First-principles data

optB88-vdW//r2SCAN+rVV10 run on pristine Cu(111), reaction [C4H9S]* + TiI4 → I* + [C4H9S]TiI3 at a full inhibitor layer of butanethiol (bound by BuSH → C4H9S* + ½ H2; 6.1 per nm²), less one molecule per cell,, 1.48 nm² cell (remark: not checked against measurements) finished: ΔE, separated reactants → adsorbed products = -0.97 eV